## La2SeSTe4 (Pm)
HSE06+D3(BJ) results
calculated band gap: 0.00 eV

## NbW2Mo (#216)
HSE12 results
calculated band gap: 0.00 eV

## Mg3BN3 (P4/mmm), (110) surface, 6.5 Å film
HSE06 results
calculated band gap: 1.64 eV

## SrSn2Se3 (#164), (10-10) surface plane, 11.1 Å thin film
HSE06 results
calculated band gap: 1.02 eV